Calculated properties

| compound | space group | method | remark | result |
|---|---|---|---|---|
| SnGe3Se3Te | Pm | MS1 | - | hole mass (harmonic mean over directions) 0.380 m_e |
| Rb2NbSeBr5 | I4mm | r2SCAN meta-GGA | doubtful | hole mass (harmonic mean over directions) 1.296 m_e |
| InAl2GaBAs5 | Cm | DFT (PBEsol) | - | hole mass (harmonic mean over directions) 0.153 m_e; shear modulus (Hill average) 42.74 GPa; Young's modulus (Hill average) 107.5 GPa; highest zone-centre vibration of the computed cell 587.5 cm⁻¹; energy of mixing from InAl2B2As5 and InAl2Ga2As5 in the Imm2 structure 15.50 meV/atom; Poisson's ratio (Hill average) 0.258 |
| Au2Al2SeS3 | P1 | r2SCAN meta-GGA | - | hole mass (harmonic mean over directions) 0.444 m_e; highest zone-centre vibration of the computed cell 436.5 cm⁻¹; energy of mixing from AuAlS2 and AuAlSe2 in the C2/c structure 8.787 meV/atom |
| RbCsI2S6 | Pm | HSE06 hybrid DFT | doubtful | hole mass (harmonic mean over directions) 1.402 m_e |
| Al7P2AsSb4 | R3m | DFT (PBEsol) | - | hole mass (harmonic mean over directions) 0.237 m_e; shear modulus (Hill average) 33.41 GPa; Young's modulus (Hill average) 84.99 GPa; elastic constant C11 111.3 GPa; elastic constant C12 38.56 GPa |
| ordered Sn0.5Ge0.25Si0.25O2 | C2/m | r2SCAN meta-GGA | - | hole mass (harmonic mean over directions) 1.391 m_e; shear modulus (Hill average) 128.2 GPa; Young's modulus (Hill average) 327.1 GPa; Poisson's ratio (Hill average) 0.276; longitudinal speed of sound in a polycrystal 8.129 km/s |
| Ba5N2S2 | C2/m | DFT (PBEsol) | - | hole mass (harmonic mean over directions) 1.890 m_e; shear modulus (Hill average) 14.90 GPa; Young's modulus (Hill average) 39.85 GPa; highest zone-centre vibration of the computed cell 344.9 cm⁻¹; Poisson's ratio (Hill average) 0.338; longitudinal speed of sound in a polycrystal 3.486 km/s |
| Rb2GaF5 | P4/mmm | r2SCAN+SOC | doubtful | hole mass (harmonic mean over directions) 5.027 m_e |
| ordered Al0.25Ga0.75P0.5As0.25Sb0.25 | Pmm2 | MN15-L | doubtful | hole mass (harmonic mean over directions) 0.312 m_e |
| BaCaTiSe4 | P4/nbm | r2SCAN meta-GGA | doubtful | hole mass (harmonic mean over directions) 3.585 m_e |
| Ba2Pb3SnS6 | C2 | WC | doubtful | hole mass (harmonic mean over directions) 0.256 m_e |